Computed values

According to PBE+D3(BJ), a neutral Zn-on-In antisite in InGaZnO<sub>4</sub> in Imma (supercell of 28 atoms) has a net magnetic moment of the simulation cell (spin only) of 1 Bohr magnetons and a maximum spin magnetic moment on a single atom of 0.110 Bohr magnetons.
According to WC, Sr<sub>3</sub>CuFe<sub>2</sub>O<sub>6</sub> in Pmmm (remark: doubtful: it includes the strain energy of another functional's geometry) has a heat of formation of -2.0 eV per atom.
According to PBEsol, the (100) surface of LiCoPO4 in I-4 (7.1 Å film) has an EA of 5.4 eV.
According to HSEsol, an isolated sheet of Hf<sub>2</sub>Sn<sub>2</sub>Se<sub>3</sub>S<sub>5</sub> in Cm (2 monolayers) (remark: doubtful) has an ionization potential of 6.7 eV.